| Crystal | System | Functional | Remark | Shortest cell edge in the pseudocubic setting [Å] | Median of the three pseudocubic lattice parameters [Å] | Length of the longest pseudocubic cell edge [Å] |
|---|---|---|---|---|---|---|
| monoclinic (P21/c) ZrO2 with S on 3.12% of the anion sites | stress-free, Zr32O62S2 cell | LDA | not checked against measurements | 5.097 | 5.194 | 5.238 |
| Ca-doped monoclinic HfO$_{2}$ (P21/c) with Ca on 6.25% of cation sites and charge-compensating vacancies on 3.12% of O sites | epitaxially strained to the (001) plane of the polar phase at +2% biaxial strain, in its own lowest-energy orientation, single Hf$_{30}$Ca$_{2}$O$_{62}$ SQS | r2SCAN+rVV10 | not checked against measurements | 5.123 | 5.136 | 5.346 |
| tetragonal (P42/nmc) ZrO2 with Ce on 37.5% of the cation sites | stress-free, one quasi-random Zr20Ce12O64 cell | r2SCAN+rVV10 | - | 5.213 | 5.219 | 5.291 |
| tetragonal (P42/nmc) ZrO2 with S on 6.25% of the anion sites | stress-free, Zr32O60S4 cell | HSE06 | not checked against measurements; the tetragonal cell is distorted, and is tetragonal only on average | 5.164 | 5.183 | 5.330 |